Calculated properties

## 211 MAX phase vanadium aluminum carbide (10-12)
r2SCAN+rVV10 results
workfunction: 3.83 eV

## TmAgO2 in R-3m
DFT (r2SCAN) results
calculated density: 8.18 g/cc
signed distance to the hull of all other phases (positive above): -7 meV per atom

## Li2SnS3 in Imm2
an optimally tuned hybrid (PBE-based) results
tuned SR EXX fraction: 34.7 %
position variance ⟨r²⟩ − ⟨r⟩² of the tuning Wannier function: 1.90 Å²

## LiSb3O8 in Cmmm
r2SCAN+rVV10 results
calculated density: 6.22 g/cc
signed distance to the hull of all other phases (positive above): 19 meV per atom
E_coh: 4.44 eV atom⁻¹

## CuZn alloyed with 1.5% Be occupying Zn sites
PBE results
APB energy on the glide plane: 121 mJ/m²
APB energy on the cross-slip plane: 60 mJ/m²
solute-induced change in lattice parameter: -0.214 %

## ZnAl2Se3S (0001) in R-3m, rhombohedral
r2SCAN+rVV10 results
depth of the valence band maximum below the vacuum level in semilocal DFT: 5.36 eV
χ (semilocal DFT): 3.28 eV

## gamma-sodium molybdate
DFT (PBEsol) results
E_form: -2.06 eV atom⁻¹
lab value: Na2MoO4 (cubic, Fd-3m): formation enthalpy -1534.3 kJ/mol (298 K)

## BiCuTe2 in P6_3mc, hexagonal
hybrid DFT (HSE06) results
theoretical minimum direct band gap: 1.02 eV

## Cs4LiSiO4 in P-1, (1-20) surface
DFT (PBE) results
surface energy σ: 0.06 J/m²

## Ni2Pd2Bi3Sb in P-6m2, hexagonal
DFT (r2SCAN) results
calculated density: 10.96 g/cc
signed distance to the hull of all other phases (positive above): 36 meV per atom
E_coh: 3.55 eV atom⁻¹
N(EF): 0.51 per eV per atom

## TmIn2 in Cmmm, orthorhombic
DFT (r2SCAN) results
calculated density: 9.04 g/cc
signed distance to the hull of all other phases (positive above): -5 meV per atom
N(EF): 0.45 per eV per atom

## LaInTe2 in R-3m, rhombohedral
hybrid DFT (HSE06) results
theoretical minimum direct band gap: 1.57 eV

## La2O2(CN2) in Fmmm
DFT (r2SCAN) results
average volume per atom: 16.0 Å3/atom

## CaPtAl4Si2 in P-3m1, trigonal
DFT (PBEsol) results
average volume per atom: 19.5 Å3/atom

## Nb5CuSn3 in P6_3/mcm, hexagonal
BEEF-vdW results
E_form: -0.10 eV atom⁻¹

## PtPb in P6_3/mmc, hexagonal
DFT (PBE) results
calculated density: 14.45 g/cc
signed distance to the hull of all other phases (positive above): -60 meV per atom
E_coh: 4.46 eV atom⁻¹
N(EF): 0.54 per eV per atom